Computed values

| Compound | Space group | System | Functional | Cell volume per atom [Å³ per atom] |
|---|---|---|---|---|
| urea phase IV (CH4N2O) | - | under an applied pressure of 0.5 GPa | vdW-DF3-opt2 | 7.8 |
| triclinic C12H4P2Se2 | P-1 | - | PET-MAD-S 1.6+D3(BJ) (machine-learned potential) | 14.2 |
| In4Al2NAs5 | P3m1 | - | PBEsol | 24.1 |
| monoclinic Al2BiIn8P8Sb | Pm | +1% biaxial strain parallel to (010) | PET-OMat-S (machine-learned potential) | 27.8 |
| Mg2HgZnS4 | Cm | - | HSE06 | 22.7 |
| cubic Co7Zr | Fm-3m | - | OFR2 | 11.6 |
| monoclinic Ag2CuFrSe2 | C2/m | - | r2SCAN | 33.5 |
| Ag2ZnSnS4 | I-42m | at 4.5 GPa | PET-OMAD-S (machine-learned potential) | 20.9 |